Calculated properties

| Crystal | Symmetry | System | Theory | Average volume per atom [Å³ per atom] |
|---|---|---|---|---|
| Hf<sub>2</sub>ZrTiO<sub>8</sub> | P-42m, tetragonal | uniaxial [100] strain of +1.6% | GGA-PBE | 11.0 |